Calculated properties

the reaction N2H4* → NH2NH* + H* on Ru(0001) precovered with 1.3 (Cp) per nm², 1.59 nm² cell | harmonic transition-state theory on RPBE//rev-vdW-DF2 (remark: any barrier to entering the layer is left out) | decadic logarithm of the reactive sticking coefficient at 300 °C in the absence of blocking by the layer: -6.4
a parallel bilayer of SnS2 on H-MoTe2 midway between AbA BcA and AbA CaB stacking, sites lettered from the bottom, anions in capitals, strained to a common lattice | optB86b-vdW (remark: not checked against measurements; rough, as the gap is nearly or fully closed; sensitive to the choice of valence shells) | stacking energy referenced to AbA BcA: 33.52 meV per unit cell | distance from the top atomic plane of the lower layer to the bottom atomic plane of the upper layer: 3.314 angstrom